First-principles data

* MgCdCl4, neutral Cd vacancy in a sheet, 24-atom cell: HSE03 electron affinity (EA) 5.47 eV
* magnesium tin sulfide (Mg2SnS3) in Immm, #71, (010) facet, 13.7-Å-thick slab: DFT-r2SCAN electron affinity (EA) 3.15 eV
* CdBe4S3Se2 in R3m, (11-20) surface, 3.6 Å film: DFT-PBEsol electron affinity (EA) 3.23 eV
* SnO in Pmn21, sheet, 4 layers: HSE06@PBE electron affinity (EA) 3.20 eV [experiment: SnO (P4/nmm): electron affinity = 3.8 eV (printed film about 4 nm thick, UPS)]
* InGaSe2 in Cm, sheet, 1 layer: DFT (LDA) (remark: doubtful) electron affinity (EA) 4.62 eV
* Bi2Te2Se, sheet: rSCAN electron affinity (EA) 4.63 eV
* SiO2(100) slab in I41/amd, #141, 5.3-Å-thick slab: HSE06@PBE electron affinity (EA) 2.28 eV [experiment: SiO2 (amorphous): electron affinity = 0.9 eV (300 K, approximate)]
* ScSb3Se2Te4, sheet: DFT (LDA) (remark: doubtful) electron affinity (EA) 4.10 eV
* 1T-PtSe2 in P-3m1, #164, ultrathin sheet, thickness of 3 layers: DFT-r2SCAN electron affinity (EA) 4.79 eV
* matlockite PbFCl(100) slab in P4/nmm, #129, 10.0-Å-thick slab: HSE06@PBE electron affinity (EA) 2.46 eV
* niobium nitride (NbN) in I41md, #109, (110) facet, 7.1-Å-thick slab: rVV10 electron affinity (EA) 3.07 eV
* lithium gallium sulfide (LiGaS2) in P-3m1, #164, (10-10) facet, 12.2-Å-thick slab: HSE06@PBE electron affinity (EA) 4.52 eV